{"formula": "OSiZr (100) surface", "sg": "P4/nmm, tetragonal", "xc": "DFT-r2SCAN", "work function φ [eV]": 4.09}
{"formula": "Ge7Ir3 (211) surface", "sg": "Im-3m, cubic", "xc": "DFT-r2SCAN", "work function φ [eV]": 4.71}
{"formula": "AlGa2Y (20-21) surface", "sg": "P-3m1, trigonal", "xc": "DFT-r2SCAN", "work function φ [eV]": 3.97}
{"formula": "Ge2SiVW4 (211) surface", "sg": "I4/mcm, tetragonal", "xc": "DFT-r2SCAN", "work function φ [eV]": 4.60}